DFT results

monoclinic LaAuGa (C2/m, no. 12); r2SCAN; average net Bader charge per La atom: 1.57 e; average net Bader charge per Au atom: -1.22 e; average net Bader charge per Ga atom: -0.34 e
hexagonal HfZrSnC (P6_3mc, no. 186); r2SCAN; small-sphere absorption in water over the 400–700 nm range: 13 μm²/μm³; small-sphere absorption in water over the 700–1350 nm range: 6.8 μm²/μm³